We ran rev-vdW-DF2//r2SCAN+rVV10 on the reaction Si-O-H* + LaCp3 → Si-O-La(C5H5)2* + CpH (next cycle's ligand exchange; following O-H* + SiCl4 → O-SiCl3* + HCl and then O-SiCl3* + H2O → O-SiCl2(OH)* + HCl and then O-SiCl2(OH)* + H2O → O-SiCl(OH)2* + HCl and then O-SiCl(OH)2* + H2O → O-Si(OH)3* + HCl; the grafted Si is bonded to one O of the surface) on α-cristobalite SiO2(101) with 4.9 single silanols per nm² (1.63 nm² cell) (remark: r2SCAN+rVV10 missed its lab check on barriers) and found that its E_act (adsorbed reactants → TS) is 0.55 eV, its transition-state energy relative to the separated reactants is -0.73 eV and its activation barrier for the reverse reaction, starting from the adsorbed products is 0.36 eV.
We ran PBEsol on HSE06 geometries on the (Cl_C + P_Si) complex in 4H-silicon carbide (4H polytype, charge +1, spin 1/2, on the hexagonal site of C and the hexagonal site of Si, about Cs symmetry, nucleus: C with 4 Si at 1.83 to 1.90 Å, 1.83 Å from the atom with the most spin) and found that its A_iso(¹³C) is 24.5 MHz, its dipolar ¹³C hyperfine coupling constant T (A∥ = a_iso + 2T) is 1.26 MHz and its N↑ − N↓ in the atom's Voronoi cell is 0.027 electrons.
When interstitially incorporated V in amorphous Si3N4 (charge state q = +1, lowest-energy site per supercell, averaged over supercells) is calculated with r2SCAN (remark: a learned potential made the glass; the guest binds to a flaw of the glass in some cells), the Bader effective charge of V, positive for electron loss is 1.40 e and the N↑ − N↓ is 2 μB.
When Mo solute substituting for Al at the 60° dislocation with Burgers vector 1/2⟨110⟩ in aluminum (Fm-3m) (b = 1/2⟨110⟩, line direction ⟨110⟩, slip plane (111), defect spacing of 8.5 Å along the line) is calculated with PBEsol (remark: the same calculation in r2SCAN missed its lab check; only the best place tried, as it's hardly bound or is repelled), the binding energy to the dislocation (positive = attractive) is -0.01 eV.
We ran HISS on interstitial H in non-crystalline In-Sb oxide of metal ratio In:Sb = 5:1 (electron chemical potential at the CBM, ½H2 as the reservoir) (remark: a learned potential made the glass; not checked against measurements) and found that its σ of the defect formation energy E^f over all sampled sites for q = +1 is 0.28 eV and its standard deviation of the formation energy over sites in charge state -1 (only hydride configurations counted for charge -1) is 0.25 eV.
We ran r2SCAN on a freestanding (10-10) thin film (t = 1.12 nm) of molybdenum phosphide (P-6m2) (8-atomic-layer slab with inequivalent surfaces, ordered O overlayer adsorbed on the P-terminated top at a coverage of 9.7 atoms nm⁻², current in the [0001] direction at 300 K, from atomic-sphere projections) and found that its ballistic conductance projected onto the O adsorbate, normalized to the total is 1.7 %, its proportion of the total ballistic conductance G_bal in atomic plane 1 from the top (a plane of phosphorus) is 1.5 %, its proportion of the total ballistic conductance G_bal in atomic plane 2 from the top (a plane of molybdenum) is 21.4 %, its proportion of the total ballistic conductance G_bal in atomic plane 3 from the top (a plane of phosphorus) is 1.7 %, its proportion of the total ballistic conductance G_bal in atomic plane 4 from the top (a plane of molybdenum) is 21.8 % and its proportion of the total ballistic conductance G_bal in atomic plane 5 from the top (a plane of phosphorus) is 1.1 %.
When GaAlAs2 (P-4m2) containing 1.4×10²¹ Zn atoms/cm³ in place of 12.5% of the Al atoms (long-range-ordered alloy, regularly spaced neutral dopants, constrained to the pristine r2SCAN cell, no SO coupling) is calculated with r2SCAN (remark: not checked against measurements), the dopant-induced VB edge shift (host-core reference) is 0.163 eV, the unfolded spectral weight of the valence band maximum is 94 %, the VBM weight on Zn is 3.7 %, the ΔE_CBM (doped minus undoped, host cores aligned) is 0.079 eV, the unfolded spectral weight of the conduction band minimum is 99 % and the zinc character of the conduction band edge is 0.6 %.
We ran r2SCAN ΔSCF on r2SCAN+rVV10 geometries on a surface Zn atom (bonded to 3 S, and to Cl of the adsorbate; 0.3 Å below the adsorbate-free surface's top heavy atom) beside intact adsorbed SiMe3Cl on bare zinc-blende ZnS(110) (coverage 0.82 per nm²) (remark: its lab check passed, but had no case like this; its calibration, in a metal, may not carry over) and found that its Zn 2p3/2 core ionization energy (relative to the vacuum level of the surface with no adsorbate, calibrated using one experimental peak) is 1027.39 eV.
We ran PBEsol ΔSCF on r2SCAN geometries on the (Mg_Al + Sr_La) complex in rhombohedral lanthanum aluminate (R-3c) (charge 0, atom: Sr with 12 O at 2.58 to 2.89 Å and 2 Al at 3.24 to 3.25 Å, part of the defect) (remark: such values missed their lab check, which had only other elements) and found that its Sr 3d core-level shift with respect to Sr_La in the -1 charge state is 0.40 eV.
We ran HSE06 on Mg-Si co-doped wurtzite Al0.67Sc0.33N with 2.08% Mg and 2.08% Si on the cation sites (zero stress, one Al30Sc16SiMgN48 special quasirandom structure (SQS)) (remark: the same calculation in r2SCAN+rVV10 missed its lab check) and found that its high-frequency dielectric constant perpendicular to the c axis is 4.73 and its high-frequency dielectric constant parallel to the c axis is 4.96.
When the point defect B_i in zincblende gallium arsenide (F-43m) (charge state -1) is calculated with PBEsol (remark: from a small supercell, whose images affect the defect strongly), the d(B–Ga) for the 3rd–4th nearest Ga atoms is 3.21 Å and the radial force constant per pair for the 3rd to 4th shortest B–Ga distances is 0.3 eV/Å².
When adsorbed MoOCl4 on the Si-terminated (110) surface of Mo3Si at a preadsorbed Si coverage of 8.9 atoms nm⁻² (1.35 nm² surface supercell) is calculated with RPBE//rev-vdW-DF2 (remark: the same calculation in rev-vdW-DF2 missed its lab check on clean surfaces; an adsorbed state may be short-lived; it may split as it lands), the adsorption energy E_ads (negative = bound) is -0.73 eV.